When an N atom (in a molecule with no bond to the surface; bonded to 2 C and Zr; accepting an H bond from N; one of 4 alike) of intact adsorbed Zr(NMe2)4 on NH2/NH-terminated β-Si3N4(0001) with 6.0 NH2 nm⁻² and 6.0 NH nm⁻² (coverage = 0.67/nm2) is calculated with r²SCAN ΔSCF on r²SCAN+rVV10 geometries (remark: its lab check passed, but had no case like this), the EB(N 1s) (adsorbate-free surface E_vac = 0, calibrated to one experimental line) is 402.15 eV, the XPS chemical shift of N 1s from the substrate component is 1.73 eV, the initial-state component of the N 1s binding energy shift with respect to the substrate line is 1.47 eV and the N 1s core-level shift from the substrate line (final-state part only) is 0.26 eV.